AgCrTe₂ (space group R3m), (112̄0) surface plane, 8.2 Å thick by DFT (r2SCAN) → largest atomic spin magnetic moment 3.310 μ_B